First-principles data

* a free-standing (110) film of 8 cation layers cut from monoclinic (P21/c) Hf0.5Zr0.5O2, Hf and Zr in alternate planes, 1×2 cell, bare: one-shot HSE06 on r²SCAN+rVV10 orbitals and geometries (remark: this method missed its lab check; the k-mesh can miss a band edge) ionization energy from the bulk VBM at the surface with the higher vacuum level 6.89 eV, bulk-referenced IP of the surface with the lower vacuum energy 6.84 eV
* unsupported 3-cation-layer (111) slab cleaved from ferroelectric o-HfO2 (Pca21), polar axis along c, 4 × (O → 2 F) per face per 45 Å² cell, face polarity as cut: r²SCAN+rVV10 (remark: not checked against measurements; the film left that phase as it relaxed, and what it became depends on the search; the k-mesh can miss a band edge) ionisation energy of the positively polarised face 9.09 eV, ionization energy of the negative polar surface 8.67 eV, E_vac − E_CBM at the positive polar face 4.11 eV, electron affinity χ of the negatively poled surface 3.69 eV, calculated E_g (counting any surface states) 4.98 eV
* unsupported 6-cation-layer (001) slab cleaved from ferroelectric o-ZrO2 (Pca21), polarization along c, 1 OH⁻ adsorbed on the positive surface and 1 H⁺ on the negative surface per 27 Å² cell: one-shot HSE06 on r²SCAN+rVV10 orbitals and geometries (remark: not checked against measurements; sensitive to the arrangement of H; the k-mesh can miss a band edge) ionisation energy of the positively polarised face 7.20 eV, ionization energy of the negative polar surface 7.23 eV, E_vac − E_CBM at the positive polar face 2.31 eV, electron affinity χ of the negatively poled surface 2.34 eV, calculated E_g (counting any surface states) 4.89 eV